{"compound": "Mo2C", "space_group": "Pbcn", "system": "Si on Mo's site, rich limits set by the pure elements or spontaneous vacancies, ignoring other compounds", "method": "r2SCAN", "remark": "not checked against measurements", "solution energy (Mo-rich, Si from bulk Si) [eV]": 1.98, "solution energy (C-rich, Si from bulk Si) [eV]": 1.72}
{"compound": "cubic trimolybdenum silicide", "space_group": "No. 223", "system": "N interstitial, most stable position, N coordination: 1 Si + 2 Mo, N source: N2(g)", "method": "r2SCAN", "remark": "not checked against measurements", "solution energy (without zero-point energy) [eV]": 2.36, "solution energy (with zero-point energy) [eV]": 2.39}
{"compound": "indium interstitial in amorphous Zn2SiO4", "system": "in charge state +1, EF = (E_VBM + E_CBM)/2, averaged over the most favourable site per cell", "method": "HSE06 on r2SCAN geometries", "remark": "not checked against measurements; a learned potential made the glass", "solution energy (against a free In atom) [eV]": -2.44}
{"compound": "NbSi2", "space_group": "P6222", "system": "Sc on Si's site, rich limits set by the pure elements or spontaneous vacancies, ignoring other compounds", "method": "optB86b-vdW on r2SCAN geometries", "remark": "not checked against measurements", "solution energy (Nb-rich, Sc from bulk Sc) [eV]": 0.36, "solution energy (Si-rich, Sc from bulk Sc) [eV]": 1.16}
{"compound": "amorphous La2Si2O7", "system": "one H2O molecule, at one cell's lowest site, centred 2 Å from the nearest atom of the undisturbed glass, closest contact H to O 1.51 Å", "method": "r2SCAN on r2SCAN+rVV10 geometries", "remark": "not checked against measurements; a learned potential made the glass; bonds of the glass change; for the intact gas, which may also react with the glass", "solution energy (from the free gas, negative if bound) [eV]": -0.82}
{"compound": "trigonal Ni2Al3", "space_group": "No. 164", "system": "Re-for-Ni substitution, element-rich limits at μi = μi(pure element) or where a vacancy formation energy reaches zero, other compounds neglected", "method": "RPBE on r2SCAN geometries", "remark": "not checked against measurements", "solution energy (Ni-rich, Re from bulk Re) [eV]": 2.17, "solution energy (Al-rich, Re from bulk Re) [eV]": 0.68}
{"compound": "silver interstitial in amorphous Si3N4", "system": "in charge state +1, EF = (E_VBM + E_CBM)/2, averaged over the most favourable site per cell", "method": "HSE06 on r2SCAN geometries", "remark": "not checked against measurements; a learned potential made the glass; the guest binds to a flaw of the glass in some cells", "solution energy (against a free Ag atom) [eV]": -1.00}
{"compound": "Ti2AlC", "space_group": "P63/mmc", "system": "Ni on Al's site", "method": "r2SCAN", "remark": "not checked against measurements", "solution energy (against bulk Ni and bulk Al) [eV]": 1.62}
{"compound": "orthorhombic dinickel silicide", "space_group": "No. 62", "system": "Mo-for-Si substitution, element-rich limits at μi = μi(pure element) or where a vacancy formation energy reaches zero, other compounds neglected", "method": "optB86b-vdW on r2SCAN geometries", "remark": "not checked against measurements", "solution energy (Ni-rich, Mo from bulk Mo) [eV]": 1.12, "solution energy (Si-rich, Mo from bulk Mo) [eV]": 2.73}
{"compound": "RhSi", "space_group": "Pnma", "system": "Ir on Si's site, rich limits set by the pure elements or spontaneous vacancies, ignoring other compounds", "method": "PBEsol on r2SCAN geometries", "remark": "not checked against measurements; may not be converged with the cell's size", "solution energy (Rh-rich, Ir from bulk Ir) [eV]": 2.14, "solution energy (Si-rich, Ir from bulk Ir) [eV]": 3.91}
{"compound": "cubic platinum", "space_group": "No. 225", "system": "vacancy-trapped iodine, I coordination: 12 Pt, incl. E_f(vacancy), I source: HI, H2 released", "method": "r2SCAN", "remark": "not checked against measurements; run without spin, though r2SCAN would give the crystal moments", "solution energy (without zero-point energy) [eV]": 2.64, "solution energy (with zero-point energy) [eV]": 2.65}
{"compound": "orthorhombic molybdenum mononitride", "space_group": "No. 62", "system": "C interstitial, most stable site, C replaces N and kicks it off its lattice site, C bonded to 6 Mo, displaced N off-lattice, C from CH4 releasing H2", "method": "r2SCAN", "remark": "not checked against measurements; the defect's cell may have distorted, which slightly raises its energy", "solution energy (without zero-point energy) [eV]": 4.64, "solution energy (with zero-point energy) [eV]": 4.09}
{"compound": "cubic ruthenium monosilicide", "space_group": "No. 221", "system": "Ti-for-Ru substitution", "method": "r2SCAN", "remark": "not checked against measurements", "solution energy (against bulk Ti and bulk Ru) [eV]": 1.39}
{"compound": "silicon interstitial in amorphous Ru46W28N26", "system": "seeded in the largest open-volume sites and relaxed, site-averaged", "method": "r2SCAN", "remark": "not checked against measurements; a learned potential made the glass; the glass settled further at some sites", "solution energy (against bulk Si) [eV]": -0.55}
{"compound": "hexagonal tantalum nitride", "space_group": "No. 187", "system": "V_N–P complex, P coordination: 6 Ta + 8 N, incl. E_f of the N vacancy, μ_P from P2(g), μ_N from elemental N", "method": "r2SCAN", "remark": "not checked against measurements", "solution energy (without zero-point energy) [eV]": 2.33, "solution energy (with zero-point energy) [eV]": 2.40}
{"compound": "cubic ruthenium aluminide", "space_group": "No. 221", "system": "Y-for-Ru substitution", "method": "RPBE on r2SCAN geometries", "remark": "not checked against measurements", "solution energy (against bulk Y and bulk Ru) [eV]": 1.49}
{"compound": "nickel interstitial in amorphous Si2N2O", "system": "in charge state +2, EF = (E_VBM + E_CBM)/2, averaged over the most favourable site per cell", "method": "DD-PBE0 on r2SCAN geometries", "remark": "not checked against measurements; a learned potential made the glass; the guest binds to a flaw of the glass in some cells", "solution energy (against a free Ni atom) [eV]": -0.94}
{"compound": "Al3Sc", "space_group": "Pm-3m", "system": "Y on Sc's site", "method": "r2SCAN", "remark": "not checked against measurements", "solution energy (against bulk Y and bulk Sc) [eV]": 0.32}
{"compound": "tetragonal TiTaN2", "space_group": "No. 141", "system": "Pt interstitial, atomically ordered alloy", "method": "r2SCAN", "remark": "not checked against measurements; it pushes an atom of N off its site", "solution energy (against bulk Pt) [eV]": 8.81}
{"compound": "glassy Hf2Si2O5N2", "system": "one H2 molecule, min.-energy site, 1 cell, d(center–nearest atom) = 2.18 Å in pristine glass, min. contact d(H···Hf) = 2.20 Å", "method": "r2SCAN on r2SCAN+rVV10 geometries", "remark": "not checked against measurements; a learned potential made the glass", "solution energy (from the free gas, negative if bound) [eV]": 0.00}
{"compound": "cubic niobium monocarbide", "space_group": "No. 225", "system": "Mg-for-Nb substitution, element-rich limits at μi = μi(pure element) or where a vacancy formation energy reaches zero, other compounds neglected", "method": "optB86b-vdW on r2SCAN geometries", "remark": "not checked against measurements", "solution energy (Nb-rich, Mg from bulk Mg) [eV]": 0.65, "solution energy (C-rich, Mg from bulk Mg) [eV]": 0.53}
{"compound": "interstitial Y in porous organosilicate glass (SiCOH) (methyl:Si ratio 2:3)", "system": "in charge state +2, EF = (E_VBM + E_CBM)/2, averaged over the most favourable site per cell", "method": "r2SCAN+rVV10 on r2SCAN geometries", "remark": "not checked against measurements; the glass is a bond-switching model", "solution energy (against bulk Y) [eV]": 0.89, "solution energy (against a free Y atom) [eV]": -3.44}
{"compound": "hexagonal Ti2AlN", "space_group": "No. 194", "system": "Rh-for-N substitution", "method": "optB86b-vdW on r2SCAN geometries", "remark": "not checked against measurements", "solution energy (against bulk Rh and N2) [eV]": 7.38}
{"compound": "an extra Rh atom in borophosphosilicate glass with three B and two P to 14 Si", "system": "charge +3, Fermi level at mid-gap, mean over cells' lowest sites", "method": "DD-PBE0 on r2SCAN geometries", "remark": "not checked against measurements; the glass is a bond-switching model", "solution energy (against a free Rh atom) [eV]": 3.35}
{"compound": "trigonal ditantalum nitride", "space_group": "No. 162", "system": "Os-for-Ta substitution", "method": "RPBE on r2SCAN geometries", "remark": "not checked against measurements", "solution energy (against bulk Os and bulk Ta) [eV]": 2.75}
{"compound": "an extra Rh atom in amorphous Nb2O5", "system": "charge +2, Fermi level at mid-gap, mean over cells' lowest sites", "method": "r2SCAN", "remark": "not checked against measurements; a learned potential made the glass", "solution energy (against bulk Rh) [eV]": 0.31, "solution energy (against a free Rh atom) [eV]": -5.10}
{"compound": "cubic hafnium nitride", "space_group": "No. 225", "system": "V_Hf–Ar complex, Ar neighbors: 6 N + 12 Hf, incl. vacancy formation energy, μ(Ar) from Ar(g), μ(Hf) from elemental Hf", "method": "r2SCAN+rVV10 on rescaled r2SCAN geometries", "remark": "not checked against measurements", "solution energy (without zero-point energy) [eV]": 7.11, "solution energy (with zero-point energy from r2SCAN) [eV]": 7.17}
{"compound": "ruthenium interstitial in amorphous ZrSiO4", "system": "in charge state +4, EF = (E_VBM + E_CBM)/2, averaged over the most favourable site per cell", "method": "r2SCAN", "remark": "not checked against measurements; a learned potential made the glass", "solution energy (against bulk Ru) [eV]": 4.59, "solution energy (against a free Ru atom) [eV]": -1.68}
{"compound": "tetragonal iridium oxide", "space_group": "No. 136", "system": "Sn-for-Ir substitution", "method": "optB86b-vdW on r2SCAN geometries", "remark": "not checked against measurements", "solution energy (against bulk Sn and bulk Ir) [eV]": -1.92}
{"compound": "cubic tungsten mononitride", "space_group": "No. 221", "system": "V_W–B complex, B adjacent to 3 N, counting the cost of creating the vacancy, α-rhombohedral boron as B source, pure W as sink for the removed atom", "method": "r2SCAN+rVV10 on rescaled r2SCAN geometries", "remark": "not checked against measurements", "solution energy (without zero-point energy) [eV]": 3.07}
{"compound": "extra Sb atom in phosphosilicate glass with one P to eight Si", "system": "net charge 0, mean of per-cell minimum-energy sites", "method": "PBEsol on r2SCAN geometries", "remark": "not checked against measurements; the glass is a bond-switching model; this method may prefer other sites", "solution energy (against bulk Sb) [eV]": 2.82, "solution energy (against a free Sb atom) [eV]": -0.28}
{"compound": "cubic hafnium carbide", "space_group": "No. 225", "system": "Sn-for-Hf substitution", "method": "r2SCAN", "remark": "not checked against measurements", "solution energy (against bulk Sn and bulk Hf) [eV]": 6.06}